Calculated properties

With harmonic transition-state theory on rev-vdW-DF2, we obtain for the reaction BHN(C(CH3)(NCH3))(CH3)* → Me-amd* + BH* on Ru(0001) (Me-amd: N,N'-dimethylacetamidinate) (remark: this method missed its lab check on barriers) a log10 of the forward rate coefficient in s⁻¹ at 200 °C of 2.5, a log10 of the forward rate coefficient in s⁻¹ at 300 °C of 4.6, a log10 of the forward rate coefficient in s⁻¹ at 400 °C of 6.1 and a log10 of the reverse rate coefficient in s⁻¹ per surface site at 300 °C, for unit coverages of the reacting species of 8.6. Calculations on SiHCH3* dissociation to SiCH3* + H* at the (110) surface of molybdenum with harmonic transition-state theory on r²SCAN+rVV10//rev-vdW-DF2 (remark: the same calculation in rev-vdW-DF2 missed its lab check on barriers; the saddle is mainly another motion than the bond's breaking) yield a log10 of the forward rate coefficient in s⁻¹ at 200 °C of 9.9, a log10 of the forward rate coefficient in s⁻¹ at 300 °C of 10.4, a log10 of the forward rate coefficient in s⁻¹ at 400 °C of 10.7 and a log10 of the reverse rate coefficient in s⁻¹ per surface site at 300 °C, for unit coverages of the reacting species of 6.6.